First-principles data

We ran DFT (r2SCAN) on copper indium sulfide (CuInS2) (P2/m, No. 10) and found that its magnetization M is 0.0 Bohr magnetons per atom.
When Cu2HgSnTe2I2 (Pmma) is calculated with DFT (r2SCAN), the volume is 31 Å³/atom.